{"formula": "Ag8Bi2Sb", "sg": "C2/m", "xc": "r2SCAN meta-GGA", "mean distance from the Bi site to its 8 nearest neighbours [Å]": 3.041}